{"formula": "RhRu", "sg": "Cmmm", "xc": "revPBE", "remark": "doubtful: it includes the strain energy of another functional's geometry", "formation energy [eV per atom]": 0.41}
{"formula": "Mg2TlAl", "sg": "F-43m", "xc": "r²SCAN", "formation energy [eV per atom]": 0.18}
{"formula": "Pd20Eu3Si6", "sg": "Fm-3m", "xc": "PBE+U", "formation energy [eV per atom]": -0.70}
{"formula": "SnZrHf2O8", "sg": "R3m", "xc": "r²SCAN", "formation energy [eV per atom]": -3.18}